{"formula": "amorphous TiO2 with 4.1 OH per 100 Å² of surface", "case": "reaction O-H* + Si(nPr)(OMe)3 → O-Si(nPr)(OMe)2* + MeOH (Si(nPr)(OMe)3 = trimethoxy(propyl)silane), surface cell area 1.46 nm², p = 10 Pa", "xc": "transition-state theory on HSE06-D3(BJ)//r2SCAN+rVV10", "remark": "r2SCAN+rVV10 missed its lab check on sticking probabilities; one patch of a glass that a learned potential made; the saddle covers only part of the step; the saddle may be that of another motion", "log10 of the net turnover frequency in s⁻¹ at 150 °C, neglecting competing reactions": 4.2, "log10 of the net turnover frequency in s⁻¹ at 250 °C, neglecting competing reactions": 3.5, "log10 of the net turnover frequency in s⁻¹ at 350 °C, neglecting competing reactions": 2.4, "log10 of the net turnover frequency in s⁻¹ at 450 °C, neglecting competing reactions": 1.6}